| crystal | symmetry | method | remark | energy of formation [eV/atom] | experimental value |
|---|---|---|---|---|---|
| orthorhombic InSe | Pnnm | DFT-PBEsol | doubtful: it relaxed to a cell whose proportions differ from the given one's by over 8% | -0.47 | InSe (phase not stated): formation enthalpy -118 kJ/mol (powder, 298.15 K, uncertainty 13 kJ/mol, auxiliary data not documented, oxygen combustion calorimetry) |
| tetragonal SrRhIrGe2 | I-4m2 | DFT-HSE06 | - | -0.85 | - |
| cubic MgScIrCu | F-43m | revTPSS | - | -0.42 | - |
| V4IrAu | P4/mmm | DFT-HSE06 | - | -0.17 | - |
| tetragonal Sn4Pb | I4/m | PBEsol+D3(BJ) | - | -0.09 | - |
| rhombohedral ordered PbSe0.2Te0.8 | R3m | PET-OMat-S (machine-learned potential) | doubtful: it relaxed to a cell whose proportions differ from the given one's by over 8% | -0.30 | - |
| rhombohedral Al4BAs5 | R3m | DFT-HSE06 | doubtful: it includes the strain energy of another functional's geometry | -0.39 | - |
| Re4S5Se3 | P3m1 | rVV10 | - | -0.23 | - |
| tetragonal CsMg4Sb3 | P4/mmm | rSCAN | - | -0.63 | - |
| tetragonal HfTa3Ga4Sb4 | I4mm | DFT-r2SCAN | - | -0.21 | - |
| CoPtW2P4 | P-3m1 | DFT-PBEsol | - | -0.52 | - |
| cubic Ca2AgSb | Fm-3m | PET-MAD-S 1.6 (machine-learned potential) | - | -0.74 | - |
| orthorhombic MgHg2Be2S5 | Imm2 | PET-OMAD-S (machine-learned potential) | - | -0.72 | - |
| tetragonal ZrSb2 | I4/mcm | MACE-MPA-0 (machine-learned potential) | - | -0.51 | - |
| rhombohedral RbFeF6 | R-3m | DFT-HSE06 | - | -2.18 | - |
| trigonal Zr6N2O | P-31m | DFT-PBEsol | - | -1.50 | - |
| Al2SnS | I-42d | DFT-r2SCAN | - | -0.36 | - |
| MoSi2-type Ti2Zn | I4/mmm | r2SCAN+SOC | - | -0.19 | - |
| tetragonal ordered Sc4ZrMg0.5Zn0.5 | I4/mmm | MS-PBEl | doubtful: it includes the strain energy of another functional's geometry | -0.03 | - |
| tetragonal Hf2GeSb3 | P-4m2 | DFT (LDA) | - | -0.50 | - |
| rhombohedral Cd2InN | R-3m | SevenNet-l3i5 (machine-learned potential) | - | 0.39 | - |
| tetragonal ordered Zn0.25Hg0.75S | I-42m | DFT-HSE06 | - | -0.42 | - |
| monoclinic AgAuTe2 | C2/m | DFT-PBEsol | - | -0.04 | - |
| orthorhombic Ga2AlP3 | C222_1 | DFT (LDA) | - | -0.50 | - |